Calculations on I4/mcm W5Si3(110) on Ibam Ba2ZnSb2(010) with r2SCAN+rVV10 with HSE06 band edges (remark: this method failed a lab check: a barrier's change between two metals on one substrate) yield an n-type Schottky barrier height of 0.0967 eV and a p-type Schottky barrier height of 0.518 eV.
Calculations on a film of AgCu2PS4(110) on SnO2(100) with r2SCAN+rVV10 yield a work of separation of 0.377 J m⁻², a minimum interfacial distance of 2.12 Å and an interface dipole potential of -0.845 eV.
With r2SCAN+rVV10, we obtain for a film of Pb(111) on PbS(100) a minimum interfacial distance of 3.00 Å and an interface dipole potential of 0.0811 eV.
With r2SCAN+rVV10, we obtain for a film of Ba3Nb2O8(0001) on Ba3As2O8(0001) a work of separation of 1.49 J m⁻², a minimum interfacial distance of 2.76 Å and an interface dipole potential of -0.341 eV.
Calculations on the AgScO2(01-12)/BP(100) interface with r2SCAN+rVV10 with HSE06 band edges yield a valence band discontinuity ΔEv (positive if higher in the film) of -2.33 eV and a conduction band discontinuity ΔEc (positive if higher in the film) of -0.755 eV.
With HSE06 with r2SCAN's spin-orbit shift, we obtain for a WSeS/PtSSe van der Waals heterostructure a calculated band gap Eg of the bottom layer of 2.11 eV and a calculated band gap Eg of the top layer of 1.90 eV.
With r2SCAN+rVV10, we obtain for a film of NbB2(0001) on SnO(001) a minimum interfacial distance of 2.76 Å and an interface dipole potential of 0.375 eV.
Calculations on the CoSi(110)/BaHBr(001) interface, lattice match 2 with r2SCAN+rVV10 with HSE06 band edges (remark: this method failed a lab check: a barrier's change between two metals on one substrate) yield an n-type Schottky barrier height of 2.37 eV and a p-type Schottky barrier height of 1.71 eV.
Calculations on a film of Sn(110) on LuPd(111), lattice match 4 with r2SCAN+rVV10 yield a work of separation of 2.33 J m⁻², a minimum interfacial distance of 2.71 Å and a contact potential of 0.585 eV.
With r2SCAN+rVV10, we obtain for a film of NbIr3(100) on Y2BiO2(001) a work of separation of 3.92 J m⁻², a minimum interfacial distance of 2.76 Å and a contact potential of -0.242 eV.
Calculations on a film of Ta2C(0001) on LiZn(111) with r2SCAN+rVV10 yield a work of separation of 2.88 J m⁻², a minimum interfacial distance of 2.70 Å and a contact potential of 2.10 eV.
Calculations on a film of Mg(0001) on Ga2AsP(112) [zincblende (110)] with r2SCAN+rVV10 yield a minimum interfacial distance of 2.62 Å and an interface dipole potential of -0.569 eV.
With r2SCAN+rVV10, we obtain for a film of Mg(10-11) on AlInAs2(100) [zincblende (110)] a minimum interfacial distance of 2.65 Å and an interface dipole potential of -0.640 eV.
Calculations on In3AsP2 (space group Cc, #9) with derived from HSE06 and from an estimate of the branch point (r2SCAN+rVV10) yield a shifted charge neutrality level (CNL) relative to the CBM of -0.434 eV.
With r2SCAN+rVV10 with HSE06 band edges, we obtain for the SrF2(111)/RbYS2(0001) interface a valence band discontinuity ΔEv (positive if higher in the film) of -6.77 eV and a conduction band discontinuity ΔEc (positive if higher in the film) of -0.921 eV.
With r2SCAN+rVV10 with HSE06 band edges, we obtain for the MgPd(100)/ScPO4(110) interface (remark: this method failed a lab check: a barrier's change between two metals on one substrate) an n-type Schottky barrier height of 1.10 eV and a p-type Schottky barrier height of 5.61 eV.
With r2SCAN+rVV10, we obtain for Fm-3m Au(100) on Pnma SrHfO3(010) (remark: this method failed a lab check: work of separation) a work of separation of 1.17 J m⁻².
With r2SCAN+rVV10, we obtain for a film of SrO2(001) on polar orthorhombic ZrO2(100) a work of separation of 1.17 J m⁻², a minimum interfacial distance of 2.37 Å and an interface dipole potential of -2.21 eV.
Calculations on a film of rhombohedral LaAlO3(01-12) on Ta3N5(110) with r2SCAN+rVV10 yield a minimum interfacial distance of 1.94 Å.
Calculations on RaCu2O2 (space group I41/amd, #141) with HSE06 yield a calculated band gap Eg of 2.60 eV.
Calculations on R-3m As(0001) on F-43m CdTe(110) with r2SCAN+rVV10 with HSE06 band edges (remark: this method failed a lab check: a barrier's change between two metals on one substrate) yield an n-type Schottky barrier height of 0.253 eV and a p-type Schottky barrier height of 1.04 eV.
Calculations on the Au(111)/CuGaO2(11-20) interface, lattice match 3 with r2SCAN+rVV10 with HSE06 band edges (remark: this method failed a lab check: a barrier's change between two metals on one substrate) yield an n-type Schottky barrier height of 1.51 eV and a p-type Schottky barrier height of 0.931 eV.
With r2SCAN+rVV10, we obtain for Pm-3m TmTl(100) on Fd-3m CoAl2O4(100) (remark: this method failed a lab check: work of separation) a work of separation of 4.33 J m⁻².
With r2SCAN+rVV10, we obtain for P63/mmc Hf(0001) on Pbam PbZrO3(100) (remark: this method failed a lab check: work of separation) a work of separation of 1.34 J m⁻².
With r2SCAN with hybrid band edges, we obtain for amorphous Al0.7B0.3N1 on GaN (remark: a learned potential made the glass) a valence band discontinuity ΔEv (positive if higher in the semiconductor) of -0.141 eV.
Calculations on a film of GaAs(110) on GaP(110) with r2SCAN+rVV10 yield a work of separation of 1.91 J m⁻², a minimum interfacial distance of 2.34 Å and an interface dipole potential of -0.0592 eV.
With r2SCAN+rVV10, we obtain for a film of Cr2AlC(0001) on In2S3(001) a minimum interfacial distance of 2.24 Å and an interface dipole potential of -0.399 eV.
Calculations on a film of CaAgP(0001) on CaZn2As2(0001), lattice match 2 with r2SCAN+rVV10 yield a work of separation of 1.01 J m⁻², a minimum interfacial distance of 2.33 Å and an interface dipole potential of -1.71 eV.
With r2SCAN+rVV10, we obtain for a film of TaN(10-10) [P-6m2] on SrGa4O7(100) (remark: this method failed a lab check: work of separation) a work of separation of 2.06 J m⁻².
Calculations on Im-3m V(110) on F-43m NbRuSb(110) with r2SCAN+rVV10 (remark: this method failed a lab check: work of separation) yield a work of separation of 4.58 J m⁻².
Calculations on a film of t-HfO2(101) on Mg3Nb6O11(10-10) with r2SCAN+rVV10 yield a work of separation of 2.37 J m⁻², a minimum interfacial distance of 1.97 Å and an interface dipole potential of 0.147 eV.
Calculations on the MgPd(100)/polar orthorhombic ZrO2(100) interface with r2SCAN+rVV10 with HSE06 band edges (remark: this method failed a lab check: a barrier's change between two metals on one substrate) yield an n-type Schottky barrier height of 0.832 eV and a p-type Schottky barrier height of 4.67 eV.